Computed values

Crystal & Symmetry & Functional & Remark & Result \\
\hline
In$_{2}$ZnAu & P6$_{3}$/mmc & HSEsol & doubtful: it relaxed to a cell whose proportions differ from the given one's by over 8% & density of electronic states g(E) within roughly 0.2 eV on either side of the Fermi level 0.300 states/eV per atom \\
ScSr$_{2}$O$_{3}$H & I4mm & HSE06 & - & calculated E$_{g}$ 5.5 eV \\
AlGa$_{2}$ScN$_{4}$ & R$\bar{3}$m & PBEsol & - & lowest Γ-point phonon frequency excluding acoustic modes (imaginary reported as negative) 109.6 cm^-1; average electronic part of the relative permittivity 7.886; n$_{∞}$ (orientational average) 2.808; Δn (n$_{e}$ − n$_{o}$) -0.049 \\
AlPtRuMo$_{5}$ & Pmm2 & HSE06 & - & density of electronic states g(E) within roughly 0.2 eV on either side of the Fermi level 0.495 states/eV per atom \\